Computed values

crystal; space group; functional; result
hexagonal Rb3EuSi2O7; P63/mmc, no. 194; HSE06 hybrid DFT; theoretical direct band gap 3.25 eV
hexagonal radium manganese hydride RaMnH9; P63/mmc, no. 194; r2SCAN meta-GGA; "nearest-neighbour Mn–H distance 1.51 Å; nearest-neighbour Ra–H distance 2.81 Å"